Q: What does PBEsol+D3(BJ) give for BeCdSe<sub>2</sub> (110) (space group Pmc2<sub>1</sub>) (13.5 Å film)?
A: The valence band maximum below the vacuum level is 5.72 eV.